First-principles data

At the PBEsol on rescaled r2SCAN geometries level, vacancy-trapped argon in Rh in Fm3̄m (vacancies in equilibrium, under 1 bar of Ar, if no compound forms) (remark: not checked against measurements) shows a log10 of the argon solubility (atoms per host atom) at 100 °C of -104.5, a log10 of the argon solubility (atoms per host atom) at 400 °C of -60.8 and a log10 of the argon solubility (atoms per host atom) at 800 °C of -40.4.